{"formula": "glassy Si₄O₅N₂", "case": "one Ar atom, at one cell's bottleneck, in a ring of 6 Si, 1 N and 5 O atoms, centred 1.97 Å from the nearest atom of the undisturbed glass, closest contact Ar to O 2.54 Å", "xc": "r2SCAN+rVV10", "remark": "a learned potential made the glass", "length of the hop over the barrier [Å]": 7.7, "largest net move of an atom of the glass in the hop over the barrier [Å]": 0.2, "barrier of that single hop from its shallower side (at coarser settings) [eV]": 2.03, "barrier of that single hop from its deeper side (at coarser settings) [eV]": 2.42}
{"formula": "glassy SiO₂", "case": "one H2 molecule, at one cell's bottleneck, in a ring of 7 Si and 7 O atoms, centred 2.05 Å from the nearest atom of the undisturbed glass, closest contact H to O 2.40 Å", "xc": "r2SCAN+rVV10", "remark": "a learned potential made the glass", "length of the hop over the barrier [Å]": 5.0, "largest net move of an atom of the glass in the hop over the barrier [Å]": 0.1, "barrier of that single hop from its shallower side (at coarser settings) [eV]": 0.27, "barrier of that single hop from its deeper side (at coarser settings) [eV]": 0.37}